[PBE] β-manganese(II) pyrovanadate (space group C2/m), +1% biaxial strain parallel to (100): net magnetization = 0.91 Bohr magnetons per atom
[PBEsol] Co3Pd (space group P-6m2): net magnetization = 1.38 Bohr magnetons per atom
[PBEsol] B2 MnNi, strained +3% in shear between [001] and [110]: net magnetization = 2.15 Bohr magnetons per atom
[HSE03] VMoO5 (vanadyl molybdate), freestanding sheet, in-plane uniaxial ε = -1%, ⊥ shortest lattice translation (remark: doubtful): net magnetization = 0.14 Bohr magnetons per atom
[r2SCAN+rVV10] MnBr2 (manganese dibromide) (space group C2/m), pressure: 1 GPa: net magnetization = 0.00 Bohr magnetons per atom
[r2SCAN] Re2Mn2O7 (space group I4_1/amd): net magnetization = 0.00 Bohr magnetons per atom
[PBE] Ga10FeY3 (space group Pmmm): net magnetization = 0.00 Bohr magnetons per atom
[r2SCAN] AlFeLa2O6 (space group P4/mmm), pressure: 10 GPa (remark: doubtful): net magnetization = 0.23 Bohr magnetons per atom
[LDA] Ni2CuAg (space group F-43m), on the lattice of Ni2CuSn: net magnetization = 0.09 Bohr magnetons per atom
[TASK] CrSnTe3 (space group R-3): net magnetization = 0.60 Bohr magnetons per atom
[PBEsol] CrCuKN2 (space group P-4m2), in the unit cell of KCuWN2: net magnetization = 0.40 Bohr magnetons per atom
[PBEsol] FeMn2CSn (space group P4/mmm), -1.5% uniaxial deformation along [100]: net magnetization = 0.67 Bohr magnetons per atom
[SCAN] CoNi5O6 (space group P-3m1), -1.2% biaxial strain in the (0001) plane: net magnetization = 0.08 Bohr magnetons per atom
[PBE] Rh3Fe3AsP2 (space group Pm), ε = +2.25% along [010], all other strain components zero: net magnetization = 0.69 Bohr magnetons per atom
[r2SCAN] InCoNaF6 (space group P321): net magnetization = 0.33 Bohr magnetons per atom
[r2SCAN] GdBa (space group Pm-3m), +2% biaxial strain parallel to (001): net magnetization = 4.03 Bohr magnetons per atom